First-principles data

Calculations on the reaction CH2CHCHCH2* + O* → CH2CHCCH2* + OH* on Rh(211) with rev-vdW-DF2 yield a carbon-hydrogen distance in the activated complex (bond being broken) of 1.39 angstrom, a hydrogen-oxygen distance in the activated complex (bond being formed) of 1.21 angstrom, a TS imaginary mode frequency with a frozen slab (absolute value) of 1347 1/cm, a transition-state net Bader charge of the adsorbate of -0.86 e and a ZPE(TS) − ZPE(reactant state) of -0.18 eV. Calculations on substitutional Ca on the Cu site at the (111) extrinsic stacking fault in Cu (Fm-3m) with r²SCAN (remark: not checked against measurements) yield a segregation energy at the site closest to the fault plane (negative = bound) of -0.063 eV. Calculations on an isolated pair of neutral Se and Ir atoms (lowest electronic state found, spin-unrestricted) with scalar-relativistic r2SCAN yield a ⟨S²⟩ at 0.8 Å of 0.75, a ⟨S²⟩ at 0.9 Å of 0.75, a ⟨S²⟩ at 1 Å of 3.76, a ⟨S²⟩ at 1.1 Å of 3.76, a ⟨S²⟩ at 1.2 Å of 0.76 and a ⟨S²⟩ at 1.3 Å of 0.76. With rev-vdW-DF2, we obtain for surface decomposition of SiIN(CH<sub>3</sub>)<sub>2</sub>* to SiN(CH<sub>3</sub>)<sub>2</sub>* + I* on the Si termination of TiSi<sub>2</sub>(111) in the C54 phase (remark: not checked against measurements) a Δ<sub>r</sub>E for separately adsorbed species of 0.09 eV. Calculations on GaEt3 adsorbed on bare Mo(110) (non-dissociative adsorption, θ = 0.89 nm⁻²) with rev-vdW-DF2 (remark: at best metastable, as a reacted form is lower in r2SCAN+rVV10) yield a d<sub>min</sub>(Ga_ads-Mo_surf) of 2.70 angstrom. With ωB97M-V/SMD//B3LYP-D4 with 12 explicit outer waters and a learned potential's vibrations, we obtain for the aqueous conversion of [Co(HO2)2(H2O)3] (trigonal bipyramidal, quartet, ligand bound by 2 O, protonated at O ×2) to [Co(HO2)2(H2O)4] (octahedral, quartet, ligand bound by 2 O, protonated at O ×2) (balanced by liquid water; ligand, in any protonation state: peroxide) (remark: not checked against measurements; unsure by about 10 kJ/mol) a standard Gibbs free energy change at 25 °C of 1.0 kJ/mol. With ωB97M-V//ωB97X-D3(BJ), we obtain for the gas-phase dissociative ionization e⁻ + Ru(Me-amd)(CO) → Ru(Me-amd)⁺ + CO + 2 e⁻ (Me-amd: N,N'-dimethylacetamidinato) (remark: not checked against measurements; far from the other functionals) a thermochemical reaction threshold ΔE(0 K) of 8.10 eV. With scalar-relativistic r2SCAN, we obtain for an isolated neutral Ga–Zr atom pair (lowest state found, E<sub>int</sub>/V<sub>nn</sub>, with V<sub>nn</sub> the nuclear repulsion energy) (remark: not checked against measurements) a Coulomb screening factor for atoms 0.7 Å apart of 0.0231, a Coulomb screening factor for atoms 0.8 Å apart of 0.0156 and a Coulomb screening factor for atoms 0.9 Å apart of 0.0109. With r²SCAN, we obtain for an O atom (bonded to 2 In and 1 Ga; 2.60 Å from the defect) at interstitial H (charge -1; as H on metal; nearest metals Zn at 1.7 Å, Ga at 1.8 Å, In at 2.6 Å, Ga at 3.2 Å and Zn at 3.2 Å) in amorphous indium gallium zinc oxide with an atomic ratio of In:Ga:Zn = 3:1:2 (remark: such values missed their lab check; a learned potential made the glass; usually not the lowest form at this charge) an oxygen-17 quadrupolar coupling C_Q of 5.70 MHz and an EFG asymmetry parameter η of 0.34. Calculations on OsAl (CsCl type) (1 1 1) APB, Al-rich, displacement vector 1/2[1 -1 1] with GGA-PBEsol (remark: not checked against measurements) yield an APB formation energy per unit area, elemental Al as the reservoir of -0.045 J/m^2. With HSE, we obtain for Pca2₁ HfO<sub>2</sub> with 18.8% Dy on cation sites, compensated by vacancies on 4.69% of O sites (zero stress, single Hf<sub>26</sub>Dy<sub>6</sub>O<sub>61</sub> SQS, single domain, axis 1 ∥ long axis, axis 3 ∥ P (fluorite reference)) (remark: not checked against measurements; the polar phase is strongly distorted) an elastic constant C<sub>44</sub> of 77 GPa, an elastic constant C<sub>55</sub> of 59 GPa and an elastic constant C<sub>66</sub> of 80 GPa. With rev-vdW-DF2, we obtain for the elementary step CF<sub>2</sub>C(O)CHC(CF<sub>3</sub>)O* + * → CF<sub>3</sub>CCHC(CF<sub>2</sub>)O* + O* on θ-CuAl<sub>2</sub>(001) with Al termination (remark: further bonds break past the saddle) a carbon-oxygen distance in the activated complex (bond being broken) of 1.92 angstrom, a TS imaginary mode frequency with a frozen slab (absolute value) of 287 1/cm, a transition-state net Bader charge of the adsorbate of -3.45 e and a ZPE(TS) − ZPE(reactant state) of -0.04 eV. With GGA-PBEsol, we obtain for the tetragonal P42/nmc phase of HfO<sub>2</sub> with Al (12.5% of cation sites) and Si (6.25% of cation sites), charge-balanced by vacancies on 3.12% of the O sublattice (fully relaxed, single Hf<sub>26</sub>Al<sub>4</sub>Si<sub>2</sub>O<sub>62</sub> SQS) (remark: not checked against measurements; the tetragonal cell is distorted, and is tetragonal only on average) a smallest of the three pseudocubic lattice parameters of 4.993 angstrom, an intermediate edge length of the pseudocubic cell of 5.011 angstrom and a longest edge of the pseudocubic cell of 5.179 angstrom. With scalar-relativistic LDA, we obtain for an isolated neutral In–Lu atom pair (lowest-energy spin-unrestricted solution found) (remark: unlike r2SCAN's) a net number of unpaired electrons at 1.4 Å of 2. Calculations on B incorporated interstitially just under the mixed Ni–Si termination of NiSi(111) (axes b < a < c, 1.3 B atoms/nm², most stable site 2.15 to 4.3 Å deep) with rev-vdW-DF2 yield a z(B) − z(top atoms of clean surface) of -3.88 angstrom, a shortest d(B–Ni) of 2.12 angstrom, a shortest d(B–Si) of 2.13 angstrom and an atoms-in-molecules (AIM) charge of boron of -0.80 e. With r2SCAN+rVV10//rev-vdW-DF2, we obtain for surface-bound CH<sub>3</sub>NCH<sub>2</sub> on (10-11)-oriented hexagonal MoSi<sub>2</sub> with silicon termination (remark: the same calculation in rev-vdW-DF2 missed its lab check) a chemisorption or physisorption energy (negative if bound) of -2.22 eV and an E<sub>form</sub> (ref. CH<sub>4</sub>(g), NH<sub>3</sub>(g), H<sub>2</sub>(g)) of 1.27 eV. With ωB97M-V//ωB97X-D3(BJ), we obtain for the dissociation of rearranged ZrH<sub>3</sub>Cl⁺ into ZrH<sub>3</sub>⁺ and Cl in the gas phase (remark: not checked against measurements) an energy change on dissociation at 0 K of 4.39 eV. With HSE, we obtain for V_O defect in a stack of a-SiO<sub>2</sub> sandwiched between TaN(001) electrodes, with added O at an areal density of 4.0 nm⁻² (site in the amorphous SiO<sub>2</sub> film with 2 Si bonds, 3.9 Å from the electrode's outermost plane at interface 1, 8.0×10¹³ cm⁻²) (remark: one site in one model) a number of electrons the electrode gains from the defect, from Bader analysis of 0.00 and a shortest Si–Si interatomic distance across the vacancy of 2.41 angstrom. Calculations on amorphous Ga-Zn oxide (Ga:Zn = 2:1) with HSE (remark: a learned potential made the glass; not checked against measurements) yield an average conduction-band electron effective mass of 0.303 mₑ. Calculations on a vacancy of O in InGaZnO4 (P2/m) (with its cations ordered, on the O site with 3 In + 1 Zn neighbours at a mean 2.12 Å, net spin 0 μB at charge +2 and 1 μB at charge +1, in a metastable form at charge +2) with HISS (remark: one charge is never the lowest (negative U); such values missed their lab check) yield a relaxation energy in charge state +2, from the equilibrium geometry of charge state +1 of 1.13 eV, a Huang–Rhys factor S for relaxation in charge state +2 from the geometry of charge state +1 of 46, an effective phonon energy at charge +2, +2/+1 configuration coordinate of 21 meV, an effective phonon energy at charge +1, +2/+1 configuration coordinate of 20 meV and an emission FWHM at 0 K for hole capture in charge state +1 of 0.45 eV. Calculations on the gas-phase dissociative ionization e⁻ + LuMe2 → LuMe⁺ + CH3 + 2 e⁻ with CCSD(T)//ωB97X-D3(BJ) (remark: not checked against measurements) yield a thermochemical reaction threshold ΔE(0 K) of 8.52 eV. Calculations on the gas-phase dissociative ionization e⁻ + MeCp → C6H6⁺ (SMILES CC1=CC=C[C]1) + H + 2 e⁻ (parent molecule: methylcyclopentadienyl radical) with r2SCAN-D4//ωB97X-D3(BJ) (remark: not checked against measurements; a ground state's spin is unsure) yield a thermochemical reaction threshold ΔE(0 K) of 12.66 eV. Calculations on the gas-phase reaction AlMe2(SiH3) → AlMe(SiH3) + Me with a collision-limit estimate on r2SCAN-D4//PBE0-D3(BJ) (remark: not checked against measurements) yield an upper-bound log10 k(p→∞) at 200 °C, with k in s⁻¹ of -16.5, an upper-bound log10 k(p→∞) at 300 °C, with k in s⁻¹ of -10.5 and an upper-bound log10 k(p→∞) at 400 °C, with k in s⁻¹ of -6.3. With PBEsol (partly with r2SCAN force constants) + T-matrix and Boltzmann transport, we obtain for a Sn substitutional on P (SnP) in zinc-blende InP (F-43m) (1E20 defects/cc, defect charge -1, free-carrier scattering off) (remark: the same calculation in r2SCAN missed its lab check on dopants that give free carriers; the defect's scattering is probably a little low) a phonon thermal conductivity at room temperature with mean free paths limited to 20 nm by boundary scattering of 3.45 W/(m·K), a phonon thermal conductivity at room temperature with mean free paths limited to 100 nm by boundary scattering of 7.08 W/(m·K) and a phonon thermal conductivity at room temperature with mean free paths limited to 1000 nm by boundary scattering of 13.0 W/(m·K).